Simulation summary

harmonic transition-state theory on r²SCAN+rVV10//rev-vdW-DF2 gives the H-transfer step from adsorbed CH3CHCHC to the Mo(110) surface, CH3CHCHC* → CH2CHCHC* + H* (remark: the same calculation in rev-vdW-DF2 missed its lab check on barriers) a decadic logarithm of the forward rate coefficient in s⁻¹ at 200 °C of 8.5, a decadic logarithm of the forward rate coefficient in s⁻¹ at 300 °C of 9.2, a decadic logarithm of the forward rate coefficient in s⁻¹ at 400 °C of 9.8 and a log₁₀(k_−1/s⁻¹), reverse step, per site with θ = 1 for each reacting adsorbate, T = 300 °C of 2.2.
harmonic transition-state theory on rev-vdW-DF2 gives SiClCH3* → CH3* + SiCl* on Ru(0001) (remark: this method missed its lab check on barriers) a decadic logarithm of the forward rate coefficient in s⁻¹ at 200 °C of 5.4, a decadic logarithm of the forward rate coefficient in s⁻¹ at 300 °C of 6.6, a decadic logarithm of the forward rate coefficient in s⁻¹ at 400 °C of 7.5 and a log₁₀(k_−1/s⁻¹), reverse step, per site with θ = 1 for each reacting adsorbate, T = 300 °C of 5.6.